Simulation summary

| Compound | Symmetry | Case | Theory | Remark | Result |
|---|---|---|---|---|---|
| monoclinic hafnium(IV) oxide | - | nitrogen–nitrogen complex (N_{O}–N_{O}), charge +2, spin 1, on the O site with 3 Hf at a mean 2.08 Å and the O site with 3 Hf at a mean 2.08 Å, about C1 symmetry, nucleus: Hf with 6 O at 2.03 to 2.27 Å and 1 N at 2.33 Å, 3.11 Å from the atom with the most spin, mean of 2 alike | r2SCAN on HSE06 geometries | the isotropic part lacks core polarization | isotropic component of the ¹⁷⁷Hf hyperfine tensor 32.8 MHz; b(¹⁷⁷Hf) in A∥ = a + 2b 2.98 MHz |
| In-Ga-O in the amorphous phase (In:Ga at. ratio 1:1) | - | O atom (bonded to 2 In and 1 Ga at 1.84 to 2.14 Å) (the higher in coupling of 2 such), quenched, defect-free, sample ID 2 | r²SCAN | such values missed their lab check; a learned potential made the glass | oxygen-17 quadrupolar coupling C_Q 4.66 MHz; η (EFG) 0.48 |
| aqueous-phase Si-N cleavage by HF + H3PO4 in Si(NH2)3-NHSiH3 (SiN cluster model) | - | microsolvated by 3 additional H2O, c(preassociated etchant) = 1 mol/L, associative path | r2SCAN-D4/SMD//B3LYP-D4 | this method missed its lab check; the change with temperature is unreliable; probably overstates the barrier, as another protonated group would leave first; ωB97M-V's Si-N barriers are far below those from measured etch rates | log₁₀(k_TST/s⁻¹) per bond (80 °C, [preassociated etchant] = 1 M) -1.1; log₁₀(k_TST/s⁻¹) per bond (160 °C, [preassociated etchant] = 1 M) 1.6 |
| amorphous In-Zn oxide (In:Zn = 5:1) | - | O atom (bonded to 3 In and 1 Zn; 2.75 Å from the defect) at interstitial H (charge -1; as H on metal; nearest metals In at 1.9 Å, In at 1.9 Å, In at 2.1 Å, In at 3.0 Å and In at 3.2 Å) | LAK on r2SCAN geometries | such values missed their lab check; a learned potential made the glass; usually not the lowest form at this charge | oxygen-17 quadrupolar coupling C_Q 2.47 MHz |
| gas-phase reaction Al(iPr-amd)(CH3)2 → Al(CH3CH(CH3)NC(CH2)NCH(CH3)CH3)(CH3) + CH4 | - | iPr-amd: N,N'-diisopropylacetamidinate | CCSD(T)//PBE0-D3(BJ) | the same calculation in ωB97M-V missed its lab check on main-group barriers | single-step activation enthalpy at 298 K 257.0 kJ/mol |
| pristine RuAl (110) facet | - | surface Ru atom (bonded to 6 Al and 4 Ru, and to C of the adsorbate; 0.1 Å above the adsorbate-free surface's top heavy atom; one of 2 alike) beside reacted CF2 (split into CF (on Ru) and F (on Al)), coverage = 1.00/nm2 | RPBE ΔSCF on r2SCAN+rVV10 geometries | its lab check passed, but had no case like this; its calibration, in a metal, may not carry over; other products may be lower | ruthenium 3d5/2 electron binding energy below the Fermi level after calibration against a single experimental peak 279.13 eV |
| C2H3N(aq) | - | singlet; ligand, in any protonation state: acetonitrile | ωB97M-V/SMD//B3LYP-D4 with no outer waters | - | partial charge on the most negative donor atom from intrinsic atomic orbital analysis -0.41 e |
| bare Ru(0001) | - | tricarbonyl(2,3-dimethylbutadiene)ruthenium adsorbed on a full inhibitor layer of aniline (bound by aniline → C6H6N* + ½ H2; 1.9 per nm²), less one molecule per cell,, 1.57 nm² cell | transition-state theory on rev-vdW-DF2//r2SCAN+rVV10 | not checked against measurements; with estimated vibrations | molecular desorption activation energy from the local Arrhenius slope at 250 °C 3.67 eV; log10 k_des (k_des in s⁻¹) for desorption of the intact molecule at 150 °C -24.0; log10 k_des (k_des in s⁻¹) for desorption of the intact molecule at 250 °C -15.6; log10 k_des (k_des in s⁻¹) for desorption of the intact molecule at 350 °C -9.9 |
| P substituting for Co at the Σ9 (221)[1-10] symmetric tilt grain boundary in fluorite CoSi2 | - | one solute atom per 1.27 nm² | r²SCAN | not checked against measurements | impurity segregation energy at the most favourable site with respect to a substitutional lattice site in bulk CoSi2 (negative = exothermic) 0.06 eV |
| otherwise H-terminated Si(110) | - | reaction SiH2Cl* + H* → SiH2* + HCl(g) (elimination from an adsorbed fragment; the group's Cl leaves with the other site's H, and its Si atom bonds to that site) at two bonded surface atoms (Si-SiH2Cl and Si-H), surface cell area 1.25 nm² | r2SCAN+rVV10 | not checked against measurements; a lower path may exist | energy barrier 2.81 eV; backward barrier from the adsorbed products 0.53 eV |
| LaNiSn2 | Cmcm | r2SCAN structure, axes a < c < b | PBEsol | - | average Fermi velocity 5.47 ×10⁵ m/s |
| gas-phase reaction Ru(C6H6)(chd) → Ru(C6H6) + chd | - | chd: 1,3-cyclohexadiene | r2SCAN-D4//PBE0-D3(BJ) | not checked against measurements | ΔH_rxn at 298 K 357.1 kJ/mol |
| clean (110) surface of molybdenum | - | surface Mo atom (bonded to H and 10 Mo, and to P of the adsorbate; level with the adsorbate-free surface's top heavy atom; one of 3 alike) beside reacted PH3 (split into P (on Mo) and 3 × H (on Mo)), coverage = 0.89/nm2 | r2SCAN on r2SCAN+rVV10 geometries | other products may be lower | Bader charge on Mo in the ground state 0.28 e; Bader atomic charge q(Mo) in the core-hole final state, hole charge counted -0.20 e; highest minus lowest initial-state Mo 3d5/2 core-level shift (CLS) among like atoms 0.06 eV |
| pseudomorphic palladium on iron (100) | - | - | r2SCAN+rVV10 | this method missed its lab check on wetting | mean adatom binding energy in the first ML, gas-phase atom reference (positive = bound) 5.13 eV; energy cost per atom of placing the first monolayer in the second layer, with the substrate's top layer above it 0.61 eV |
| zinc-blende gallium monophosphide | #216 | vacancy–silicon complex (V_{Ga}–Si_{Ga}), at the lowest point of the migration energy curve | HSE06 | not checked against measurements | Ω_rel for q = -2 with EF at the valence-band maximum -17.1 Å^3; relaxation volume in charge state -2 with the Fermi level at the conduction band minimum -10.7 Å^3 |
| gaseous GaH2(NH3) | - | name: amminedihydridogallium | ωB97M-V without VV10//ωB97X-D3(BJ) | not checked against measurements | mean static electronic polarisability 8.62 Å^3 |
| alpha-aluminum(III) oxide | #167 | vacancy–germanium complex (V_{Al}–Ge_{Al}), charge 0, spin 1, about C1 symmetry, nucleus: Al with 6 O at 1.82 to 1.99 Å, 1.94 Å from the atom with the most spin | r2SCAN on HSE06 geometries | the ground state is unsure | e²qQ/h of ²⁷Al 3.31 MHz; net spin within the atom's Voronoi cell -0.006 electrons |
| isolated He⁰–Ti⁰ atom pair | - | for the lowest-energy unrestricted determinant found | scalar-relativistic Hartree-Fock | unlike r2SCAN's | net number of unpaired spins at a separation of 0.125 Å 6; net number of unpaired spins at a separation of 0.25 Å 2; net number of unpaired spins at a separation of 0.3 Å 2; net number of unpaired spins at a separation of 0.35 Å 2; net number of unpaired spins at a separation of 1.1 Å 2; net number of unpaired spins at a separation of 1.2 Å 2 |
| reaction Al(Me-amd)* → Al* + Me-amd* on Al/Co-terminated CoAl(110) | - | Me-amd: N,N'-dimethylacetamidinate | r2SCAN+rVV10//rev-vdW-DF2 | this method puts whole depositions too far uphill; the slab's lower magnetic state isn't used | energy change of the surface reaction, each species adsorbed on its own 0.56 eV |
| OH neutral loss (IrCl(OH)⁻ → IrCl⁻, gas phase) | - | - | ωB97M-V//ωB97X-D3(BJ) | not checked against measurements; a ground state's spin is unsure | dissociation energy at 0 K 4.48 eV |
| AlClI2 adsorbed on Al/Sc-terminated Al3Sc(111) | - | - | detailed balance with unit sticking on optB88-vdW//rev-vdW-DF2 | the same calculation in rev-vdW-DF2 missed its lab check on binding energies | desorption rate constant at 200 °C, log10(k/s⁻¹) -7.2; desorption rate constant at 300 °C, log10(k/s⁻¹) -3.1; desorption rate constant at 400 °C, log10(k/s⁻¹) -0.2 |
| amorphous SiO2 with 4.1 OH per nm² | - | bis(cyclopentadienyl)dihydridomolybdenum adsorbed, 1.45 nm² cell, gas at 10 Pa | transition-state theory on HSE06-D3(BJ)//r2SCAN+rVV10 | not checked against measurements; one patch of a glass that a learned potential made; the slab has a lower form | log10 θeq of the intact molecule at 250 °C, neglecting reactions -1.2 |
| added nitrogen atom in amorphous TiSi | - | in one cell, at the most stable site, with nearby atoms Si 1.80, Ti 2.06, Ti 2.07, Ti 2.19, Ti 2.19, Ti 2.35 Å away, without zero-point energy | PBEsol on rescaled r2SCAN geometries | not checked against measurements; a learned potential made the glass | solution energy per atom at the energetically most favourable site, relative to N2(g) -2.41 eV |
| a-LaAlO3 | - | reaction La-O + NH3 → La-NH2 + H-O of one molecule with one La-O bond, at one 2.45 Å bond picked as typical, with the attacked La bonded to 6 O, and the leaving O to 1 Al and 3 La at angles of 99°, 112° and 121° to the bond, at the transition state | r2SCAN+rVV10 | a learned potential made the glass; other bonds change too; the attacked bond doesn't fully break; a higher saddle may lie on the way | imaginary frequency (rest of the glass fixed) 83 cm^-1; d(La–O) between the attacked and leaving atoms 2.70 Å; La(attacked)–N(molecule) distance 2.57 Å; separation between the incoming molecule's N and the transferred H 1.34 Å; r(leaving O···transferred H) 1.13 Å |